First-principles data

Task: estimate the r2SCAN result for Hf4BiSbP2 [P-6m2].
Answer: bulk modulus 125 GPa